Computed values

ilmenite-type LiAsO3 (R-3) by DFT-r2SCAN => ab-plane hole mass 6.7 m_0, c-axis hole effective mass 3.2 m_0
ZrNb₄Mo₅ (P4/mmm, no. 123) by DFT-r2SCAN => mean Zr Bader volume 14.6 Å3, mean Nb Bader volume 15.2 Å3, mean Mo Bader volume 19.0 Å3